First-principles data

Compound; Symmetry; Case; Functional; Result
antimony trisulfide; -; ultrathin sheet, +2.4% uniaxial strain along a shortest lattice vector; HSE06@PBE; ionization potential 6.12 eV
AgSb3 (silver antimonide); Pm-3m, No. 221; on the lattice of AgBi3; LDA; electronic density of states near the Fermi level (within about 0.2 eV) 0.795 states/eV per atom
WTeSe; -; ultrathin sheet, on the lattice of WTeS; HSE06; computed lowest direct band-gap energy E_dir 1.809 eV
NbSi4C3Ge2; P3m1, No. 156; -; GFN1-xTB (tight binding); lowest zone-center optical phonon frequency (negative if imaginary) -34.69 cm^-1